Calculated properties

Q: What does PET-MAD, by classical dynamics give for BaH4Mg in Cmcm (element: H, temperature: 600, vacancies: 2) (remark: the mean slope of a curved Arrhenius plot)?
A: The H diffusion activation energy Ea (2% of H sites vacant, MD with a universal MLIP) is 0.33 eV.

Q: What does PET-MAD, by classical dynamics give for CaH5Rb3 in P4/mmm (element: H, temperature: 600, vacancies: 2)?
A: The H diffusion activation energy Ea (2% of H sites vacant, MD with a universal MLIP) is 0.49 eV.

Q: What does PET-MAD, by classical dynamics give for CaH11Y3 in R3m (element: H, temperature: 600, vacancies: 2)?
A: The H diffusion activation energy Ea (2% of H sites vacant, MD with a universal MLIP) is 0.44 eV.